{"formula": "HfO8Ti3", "sg": "#121", "xc": "AM05", "remark": "doubtful: it includes the strain energy of another functional's geometry", "energy of mixing from HfO2 and TiO2 in the P42/nmc structure [meV/atom]": -9.548}
{"formula": "CInTi2 MAX phase", "case": "(11-20) facet, 4.7 Å film", "xc": "r2SCAN", "density of states within about 0.2 eV of the Fermi level [states/eV per atom]": 0.726}